DFT results

[rev-vdW-DF2] orthorhombic NbW2MoSe8 in Pmm2, #25, -1.2% uniaxial strain parallel to [001]: computed energy gap = 0.00 eV
[PET-MAD-S 1.6 (machine-learned potential)] monoclinic In3BP2As2 in Cm, #8 (remark: without LO-TO splitting): highest-frequency Γ mode without LO–TO splitting = 658 1/cm
[PBE] hexagonal ordered Ge1.5Si1.5N4 in P-6, #174, at 20 GPa: computed minimum direct band gap = 3.798 eV
[PBEsol] LuNbO4 in P-4m2 (remark: doubtful): c = 5.236 Å, mean distance between the lutetium site and the 4 closest atoms = 2.116 Å